Within HSE06 on r2SCAN geometries, an O atom (bonded to 2 Ga and 2 Zn; 3.73 Å from the defect) at interstitial H (charge +1; as a hydroxyl; nearest metals Ga at 2.4 Å, Zn at 2.6 Å, Zn at 2.6 Å, Ga at 2.6 Å and Zn at 2.7 Å) in a-GaZnO (Ga:Zn = 1:1) (remark: such values missed their lab check; a learned potential made the glass) is found to have a ¹⁷O quadrupole coupling C_Q (eQV_zz/h) of 3.94 MHz.
An O atom (bonded to 2 Ga; 4.00 Å from the defect) at an O vacancy (charge 0; the missing O was bonded to 4 Ga; nearest metals Ga at 1.9 Å, Ga at 1.9 Å, Ga at 2.4 Å, Ga at 2.8 Å and Ga at 3.1 Å) in amorphous In-Ga oxide (In:Ga = 1:5) was studied in HSE06 on r2SCAN geometries (remark: such values missed their lab check; a learned potential made the glass; includes a lasting rearrangement of the glass; the sign means little, as η is near 1), where its ¹⁷O quadrupole coupling C_Q (eQV_zz/h) equals 3.86 MHz.
Within LAK on r2SCAN geometries, an O atom (bonded to 3 Ga; 3.09 Å from the defect) at an O vacancy (charge 0; the missing O was bonded to 3 Ga; nearest metals Ga at 1.5 Å, Ga at 1.7 Å, Ga at 2.9 Å, Ga at 3.0 Å and Zn at 3.5 Å) in amorphous Ga-Zn oxide (Ga:Zn = 5:1) (remark: such values missed their lab check; a learned potential made the glass) is found to have a ¹⁷O quadrupole coupling C_Q (eQV_zz/h) of 4.67 MHz.
Within LAK on r2SCAN geometries, an O atom (bonded to 1 Ga and 3 Zn at 1.84 to 2.09 Å) (the higher in coupling of 2 such) in amorphous Ga-Zn oxide (Ga:Zn = 1:2) (defect-free, quenched sample 3) (remark: such values missed their lab check; a learned potential made the glass) is found to have a ¹⁷O quadrupole coupling C_Q (eQV_zz/h) of 2.91 MHz.
Within HSE06 on r2SCAN geometries, an O atom (bonded to 3 In and 1 Ga; 2.41 Å from the defect) at an O vacancy (charge +2; the missing O was bonded to 2 In, 1 Ga and 1 Zn; nearest metals In at 2.1 Å, Ga at 2.2 Å, In at 2.3 Å, Zn at 2.6 Å and In at 3.2 Å) in amorphous In-Ga-Zn-O (In:Ga:Zn = 2:3:1) (remark: such values missed their lab check; a learned potential made the glass) is found to have a ¹⁷O quadrupole coupling C_Q (eQV_zz/h) of -2.76 MHz.